1. β-Si3N4 [P63/m], Ta on Si's site, charge 0, spin 1/2, about Cs symmetry, nucleus: N with 2 Si at 1.69 to 1.71 Å and 1 Ta at 1.94 Å, 1.94 Å from the atom with the most spin, mean of 2 alike: HSE06 principal component of A(¹⁴N) with the smallest absolute value 0.49 MHz, ¹⁴N principal hyperfine coupling constant (middle by magnitude) -2.35 MHz, A(¹⁴N) principal value (largest in magnitude) -3.48 MHz, core-polarization contribution to the ¹⁴N isotropic hyperfine coupling constant 0.06 MHz
2. wurtzite GaN [P63mc], Si on Ga's site next to a vacancy of Ga, charge +1, spin 3/2, about C1 symmetry, nucleus: N with 3 Ga at 1.93 to 1.94 Å, with the most spin: HSE06 (remark: a state with opposed spins is lower; the ground state is unsure) principal component of A(¹⁴N) with the smallest absolute value -1.55 MHz, ¹⁴N principal hyperfine coupling constant (middle by magnitude) -1.59 MHz, A(¹⁴N) principal value (largest in magnitude) 37.5 MHz, core-polarization contribution to the ¹⁴N isotropic hyperfine coupling constant -13.3 MHz